Computed values

Task: estimate the rev-vdW-DF2 result for the loss of one F atom from adsorbed SiF3 to the Mo(111) surface, leaving SiF2* and F*.
Answer: Si–F distance in the transition state, breaking bond 2.43 Å, transition-state imaginary-mode wavenumber with immobile slab atoms, sign dropped 130 cm^-1, transition-state net Bader charge of the adsorbate -1.17 e and ZPVE correction to the forward barrier height -0.04 eV